Q: What does r²SCAN+D3(BJ) give for C8H21NO4Te (P-1, #2) (remark: doubtful: it includes the strain energy of another functional's geometry)?
A: The formation energy from the elements is -0.36 eV per atom.

Q: What does HSE06+D3 give for Cl (I-43m, #217)?
A: The volumetric mass density is 1.079 g/cc, the average distance from each atom to its closest neighbor is 1.964 Å, the a-axis length is 9.556 Å and the mean radius of the first coordination shell around the chlorine site is 1.964 Å.
In the lab, Cl2 (solid, Cmce) shows a density of 2030 kg/m³ (solid at low temperature).

Q: What does r²SCAN+D3(BJ) give for CuGaO3Zn (P3m1, #156)?
A: The formation energy from the elements is -1.34 eV per atom.

Task: estimate the TM result for C6H8In2O4 (P-1, #2) (remark: doubtful: it includes the strain energy of another functional's geometry).
Answer: formation energy from the elements -0.46 eV per atom

Q: What does HSE06 give for tetragonal rutile O2V (under +2.25% shear between [110] and [001]) (remark: doubtful: the cells may be in different spin or electronic states, so their differences needn't come from the stated change)?
A: The largest atomic spin magnetic moment is 0.910 μB.

Task: estimate the N12 result for C7H5NO5 (P-1, #2) (+1.5% isotropic strain within the (001) plane).
Answer: harmonic mean of the directional hole effective masses 5.696 m_e

Q: What does r²SCAN give for B4CrSc (Cmmm, #65)?
A: The formation energy from the elements is -0.69 eV per atom.

Task: estimate the LDA result for Ga2MnNi3 (P-3m1, #164) (120° spin-spiral state).
Answer: density of states N(E) averaged over approximately E_F ± 0.4 eV 0.645 states/eV per atom and largest atomic spin magnetic moment 3.034 μB